Simulation summary

Formula & Symmetry & Functional & Result \\
\hline
C$_{7}$H$_{14}$Br$_{2}$O$_{3}$ & Pmn2$_{1}$ & r2SCAN+rVV10 & electron mass (along a) 0.96 m_e; electron mass (along c) 1.6 m_e \\
SrRh$_{2}$GaSn & P4/nmm & r2SCAN & states at the Fermi level per eV per atom of its element (Sr 4d) 0.38; states at the Fermi level per eV per atom of its element (Rh 4d) 0.42; states at the Fermi level per eV per atom of its element (Ga 4s) 0.059; states at the Fermi level per eV per atom of its element (Ga 4p) 0.44; states at the Fermi level per eV per atom of its element (Sn 5s) 0.050; states at the Fermi level per eV per atom of its element (Sn 5p) 0.34 \\